First-principles data

Si, (B(Si)–Si(i)) defect complex, charge 0, spin 1/2, about Cs symmetry, nucleus: Si with 4 Si at 2.35 to 2.36 Å, 5.61 Å from the atom with the most spin, mean of 2 alike; DD-PBE0 on HSE06 geometries (remark: this charge is never the stable one; the isotropic part lacks core polarization); isotropic hyperfine interaction with the ²⁹Si nucleus -23.2 MHz; axial component b of the ²⁹Si hyperfine tensor (A∥ = a + 2b) -2.20 MHz